Computed values

Within r²SCAN, ZnSe:N (F-43m, N_N = 6.9×10²⁰ cm⁻³, 3.12% of Se sites) (neutral dopants arranged periodically, fixed undoped r2SCAN cell, without spin-orbit interaction) (remark: the same calculation in HSE06 missed its lab check) is found to have a doping-induced increase in optical bandgap of 0.119 eV, a m*_h,opt of 0.731 m_e and an ω_p (unscreened) of 1.14 eV.